Computed values

r²SCAN with HSE06 band edges predicts that O_{N} in pseudowollastonite-type YSiO2N [C2/c] (site 8f at 0.1 0.34 0.12, in the growth that favours it most) (remark: By its imaginary polar vibration the perfect crystal would distort at 0 K, and these numbers are for the undistorted form) has a formation energy with the Fermi level at midgap of -0.26 eV.
r²SCAN+rVV10 gives C21H30AuF6Sb [R3] a zz component of the Au electric-field-gradient tensor in its principal axis system of 50.8 ×10²¹ V/m², a quadrupole asymmetry parameter for gold of 0.00, a size of the Au NMR quadrupolar coupling CQ of 672 MHz and a highest pure quadrupole resonance frequency of gold of 336 MHz.